r2SCAN predicts that InAl5As3P3 (space group P3m1) (-2.25% uniaxial strain along [11-20]) has an electron effective mass m* of 0.33 m₀.